{"formula": "clean CoSi₂(111) with the surface stacking sequence Si/Co/Si", "case": "surface Co atom (bonded to 7 Si, and to Hf of the adsorbate; 0.6 Å below the adsorbate-free surface's top heavy atom; one of 3 alike) beside intact adsorbed Hf(NMe2)4, coverage 0.91 per nm²", "xc": "PBEsol ΔSCF on r2SCAN+rVV10 geometries", "remark": "its lab check passed, but had no case like this; its calibration, in a metal, may not carry over", "cobalt 2p3/2 electron binding energy below the Fermi level after calibration against a single experimental peak [eV]": 778.43}